{"compound": "Ba2SrWO6", "space_group": "Fm-3m", "method": "HSEsol", "atomic volume [Å3/atom]": 15}
{"compound": "Rb2P5N", "space_group": "Fmmm", "method": "HSE06 hybrid DFT", "calculated energy band gap [eV]": 1.3}
{"compound": "CuSbS4", "space_group": "C2/c", "method": "r2SCAN+D3(BJ)", "directionally averaged hole effective mass (harmonic mean) [m_e]": 2.415, "max. Γ phonon freq. (computed cell) [cm-1]": 422.6}
{"compound": "Co5Al", "space_group": "Cmmm", "method": "GGA-PBEsol", "bulk elastic modulus [GPa]": 212}